* hydroxylated wz-ZnO(0001) (5.6 μ-OH nm⁻²), surface Zn atom (bonded to 4 O; 1.3 Å below the adsorbate-free surface's top heavy atom) beside the adsorbed product of the step OH* + HCOOH → O2CH* + H2O, coverage = 0.92/nm2: PBEsol ΔSCF on r2SCAN+rVV10 geometries (remark: the slab has an unscreened polarization field; the slab's own field lowers the top's lines by roughly 0.2 eV against the substrate's; the product may have lower forms) Zn 2p3/2 CLS relative to the substrate component 0.60 eV